First-principles data

PBE gives TaNbAsP (Pc) a polycrystalline shear modulus in the Voigt-Reuss-Hill approximation of 106.6 GPa, a modulus of elasticity (Hill average) of 267.8 GPa, a Poisson's ratio (Hill) of 0.255, a longitudinal wave velocity of the polycrystalline aggregate of 5.880 km s⁻¹, a transverse acoustic velocity v_T in polycrystalline form of 3.370 km s⁻¹ and a Debye temperature (elastic) of 435.3 K.
PBEsol+D3 gives SnGeSi2C4 (Pm, no. 6) (remark: doubtful: it includes the strain energy of another functional's geometry) an excess enthalpy over a mechanical mixture of R3m SnSiC2 and R3m GeSiC2 of 20.81 meV per atom.
PBEsol predicts that the (100) surface of TaAs (I41md) (3.4 Å film) has an IP of 4.98 eV.
PET-OMat-S (machine-learned potential) gives Ti5MoN6 (C2/m) an incompressibility of 269 GPa.